compound; symmetry; case; theory; remark; result
alpha-BiFeO3; -; -; PBEsol+DMFT; -; "max. long-lived d moment (PM state) 4.685 Bohr magnetons; max. d-shell μ_inst 4.713 Bohr magnetons"
GeTiZr; P4/nmm, no. 129; -; PBEsol+DMFT; -; "max. long-lived d moment (PM state) 0.229 Bohr magnetons; max. d-shell μ_inst 1.646 Bohr magnetons; effective mass enhancement 1.155"
Ti3Sn; Pm-3m; +0.8% biaxial strain in the (001) plane; PBEsol+DMFT; -; "max. long-lived d moment (PM state) 0.402 Bohr magnetons; max. d-shell μ_inst 1.707 Bohr magnetons; effective mass enhancement 1.359"
MgNiGa; I4mm; -; PBEsol+DMFT; -; "max. long-lived d moment (PM state) 0.038 Bohr magnetons; max. d-shell μ_inst 0.914 Bohr magnetons; effective mass enhancement 1.137"
YNiSb; F-43m; -; PBEsol+DMFT; -; "max. long-lived d moment (PM state) 0.019 Bohr magnetons; max. d-shell μ_inst 0.949 Bohr magnetons"
Hf4S6Se4V; P3m1, no. 156; on the lattice of Hf4ZrS6Se4; PBEsol+DMFT; -; "max. long-lived d moment (PM state) 1.200 Bohr magnetons; max. d-shell μ_inst 2.020 Bohr magnetons; effective mass enhancement 2.156"
MnCo3Ga4; P4/mmm; -; PBEsol+DMFT; -; "max. long-lived d moment (PM state) 2.757 Bohr magnetons; max. d-shell μ_inst 3.119 Bohr magnetons"
FeNiPt2; P4/mmm, no. 123; +1% biaxial strain in the (001) plane; PBEsol+DMFT; -; "max. long-lived d moment (PM state) 2.832 Bohr magnetons; max. d-shell μ_inst 2.992 Bohr magnetons"
Co4GaInY4; C2/m, no. 12; -; PBEsol+DMFT; -; "max. long-lived d moment (PM state) 0.305 Bohr magnetons; max. d-shell μ_inst 1.477 Bohr magnetons; effective mass enhancement 1.415"
AuCoSn4; P4/mmm, no. 123; -; PBEsol+DMFT; -; "max. long-lived d moment (PM state) 0.156 Bohr magnetons; max. d-shell μ_inst 1.363 Bohr magnetons; effective mass enhancement 1.200"
T′-La2O4Pd; -; on the lattice of La2CuO4; PBEsol+DMFT; -; "max. long-lived d moment (PM state) 0.035 Bohr magnetons; max. d-shell μ_inst 0.843 Bohr magnetons"
IrRu3Si3Zr2; Amm2, no. 38; -; PBEsol+DMFT; -; "max. long-lived d moment (PM state) 0.139 Bohr magnetons; max. d-shell μ_inst 1.480 Bohr magnetons; effective mass enhancement 1.102"
FeNiSi2; P4/mmm, no. 123; -; PBEsol+DMFT; -; "max. long-lived d moment (PM state) 0.500 Bohr magnetons; max. d-shell μ_inst 1.665 Bohr magnetons; effective mass enhancement 1.637"
Fe7Pt; Im-3m; -; PBEsol+DMFT; -; "max. long-lived d moment (PM state) 2.274 Bohr magnetons; max. d-shell μ_inst 2.601 Bohr magnetons"
MoSi2Ta3; Fmm2, no. 42; -; PBEsol+DMFT; -; "max. long-lived d moment (PM state) 0.140 Bohr magnetons; max. d-shell μ_inst 1.757 Bohr magnetons; effective mass enhancement 1.041"
O8TiV2Zr; P1, no. 1; -; PBEsol+DMFT; -; "max. long-lived d moment (PM state) 0.987 Bohr magnetons; max. d-shell μ_inst 1.555 Bohr magnetons"
GaN2Ti7; Fm-3m, no. 225; -; PBEsol+DMFT; -; "max. long-lived d moment (PM state) 0.519 Bohr magnetons; max. d-shell μ_inst 1.708 Bohr magnetons; effective mass enhancement 1.318"
Ta2Ti3N5; P-6m2; on the lattice of Ta2W3N5; PBEsol+DMFT; -; "max. long-lived d moment (PM state) 0.246 Bohr magnetons; max. d-shell μ_inst 1.441 Bohr magnetons; effective mass enhancement 1.256"
B2PtRh; I-4m2, no. 119; -; PBEsol+DMFT; -; "max. long-lived d moment (PM state) 0.086 Bohr magnetons; max. d-shell μ_inst 1.252 Bohr magnetons; effective mass enhancement 1.088"
MgYNi2Ga2; C2/m; -; PBEsol+DMFT; -; "max. long-lived d moment (PM state) 0.041 Bohr magnetons; max. d-shell μ_inst 0.968 Bohr magnetons; effective mass enhancement 1.153"
3R-MoSe2; -; -; PBEsol+DMFT; -; "max. long-lived d moment (PM state) 0.000 Bohr magnetons; max. d-shell μ_inst 1.756 Bohr magnetons"
ZrPdNiAl; F-43m; -; PBEsol+DMFT; -; "max. long-lived d moment (PM state) 0.125 Bohr magnetons; max. d-shell μ_inst 1.016 Bohr magnetons; effective mass enhancement 1.201"
Fe2MnTi3; P4/mmm, no. 123; at 4 GPa; PBEsol+DMFT; -; "max. long-lived d moment (PM state) 0.441 Bohr magnetons; max. d-shell μ_inst 1.920 Bohr magnetons; effective mass enhancement 1.403"
LaFeF6; Fm-3m; +1.6% biaxial strain in the (110) plane, other dimensions held; PBEsol+DMFT; -; "max. long-lived d moment (PM state) 4.817 Bohr magnetons; max. d-shell μ_inst 4.834 Bohr magnetons"
As2La2O2PdZn; P-4m2, no. 115; +1.6% biaxial strain in the (110) plane; PBEsol+DMFT; -; "max. long-lived d moment (PM state) 0.058 Bohr magnetons; max. d-shell μ_inst 0.768 Bohr magnetons; effective mass enhancement 1.026"
MoPt2; Immm, no. 71; -; PBEsol+DMFT; -; "max. long-lived d moment (PM state) 0.112 Bohr magnetons; max. d-shell μ_inst 1.786 Bohr magnetons; effective mass enhancement 1.079"
CoNi5; P4/mmm, no. 123; -; PBEsol+DMFT; -; "max. long-lived d moment (PM state) 1.162 Bohr magnetons; max. d-shell μ_inst 1.724 Bohr magnetons; effective mass enhancement 2.415"
CNTi2; P3m1, no. 156; -; PBEsol+DMFT; -; "max. long-lived d moment (PM state) 0.091 Bohr magnetons; max. d-shell μ_inst 1.503 Bohr magnetons; effective mass enhancement 1.129"
Ta7Ti; P4/mmm, no. 123; on the lattice of TiMo7; PBEsol+DMFT; -; "max. long-lived d moment (PM state) 0.223 Bohr magnetons; max. d-shell μ_inst 1.624 Bohr magnetons; effective mass enhancement 1.040"
AlC2Co4Fe2Ga; I4/mmm, no. 139; -; PBEsol+DMFT; -; "max. long-lived d moment (PM state) 0.688 Bohr magnetons; max. d-shell μ_inst 1.854 Bohr magnetons; effective mass enhancement 1.899"
Sr2NiP; Amm2; on the lattice of Ca2NiP; PBEsol+DMFT; -; "max. long-lived d moment (PM state) 0.050 Bohr magnetons; max. d-shell μ_inst 0.867 Bohr magnetons; effective mass enhancement 1.045"
MgMnO6Te; P312, no. 149; -; PBEsol+DMFT; not the ground state; "max. long-lived d moment (PM state) 2.946 Bohr magnetons; max. d-shell μ_inst 3.147 Bohr magnetons"